DFT results

gaseous i-C4H10⁺, doublet, cation of: isobutane
functional: ωB97X-D3(BJ)
lowest net Hirshfeld charge on any CH3 fragment: 0.20 e
highest sum of Hirshfeld atomic charges within one CH3 group: 0.39 e
Hirshfeld group charge of CH: 0.20 e
min. Hirshfeld spin pop., single CH3 unit: 0.12
highest Hirshfeld spin population on one CH3 group: 0.48
Hirshfeld ρs(CH group): 0.29